| Compound | Space group | Case | Theory | Result |
|---|---|---|---|---|
| Na2BrCl3 | C2/m | - | DFT (r2SCAN) | mass density 2.49 g/cm^3; signed distance to the hull of all other phases (positive above) 16 meV atom⁻¹; atomisation energy per atom 2.64 eV/atom |
| Sr2Sn | Fm-3m | compare: structure | BEEF-vdW against the same structure | BEEF-vdW excess energy over the more stable structure reported for the trial 32 meV atom⁻¹ |
| NaIO2F2 | Cmcm | - | DFT-PBE | calculated electronic band gap 4.29 eV |
| K2TiBrCl5 | I4mm | - | hybrid DFT (HSE06) | calculated electronic band gap 2.99 eV |
| 1:2 ordered perovskite barium calcium tantalate | - | - | hybrid DFT (HSE06) | calculated electronic band gap 4.85 eV |
| double perovskite La2ZnPtO6 | - | - | DFT (r2SCAN) | formation energy from the elements -2.46 eV/atom |
| FeZrF6 | P-1 | - | r2SCAN+U | cell volume per atom 15.6 Å³/atom |
| IrPS | Pmn21 | - | DFT (r2SCAN) | cell volume per atom 15.7 Å³/atom |
| Lu2HO2F | P42mc | - | hybrid DFT (HSE06) | calculated E_g^dir 6.25 eV |
| Ac2CuTcO6 | P21/c | element: Tc | PBEsol+U+V (U and V by linear response) | largest atomic magnetic moment from PBEsol+U+V 1.68 Bohr magnetons |
| WO2(TeO3) | C2 | - | hybrid DFT (HSE06) | calculated electronic band gap 4.36 eV |
| Heusler Co2NbAl | Fm-3m | - | r2SCAN+rVV10 | mass density 7.61 g/cm^3; signed distance to the hull of all other phases (positive above) -123 meV atom⁻¹; atomisation energy per atom 5.58 eV/atom; DOS at E_F 0.20 per eV per atom |
| NaMnCd3P3 | R3m | - | r2SCAN+rVV10 | cell volume per atom 21.5 Å³/atom |
| CsLiMnP2 | I-4m2 | - | DFT-PBE | site magnetic moment (max.) 2.91 Bohr magnetons; net magnetization 0.00 T; abs(P(E_F)) 0.0 %; energy of the lowest non-ferromagnetic order relative to the ferromagnetic state -0.5 meV per magnetic atom |
| CsGaTe3 | P21/c | - | hybrid DFT (HSE06) | calculated E_g^dir 2.13 eV |
| Ti2AsO | P63/mmc | - | DFT-PBE | bulk modulus B_0 161 GPa |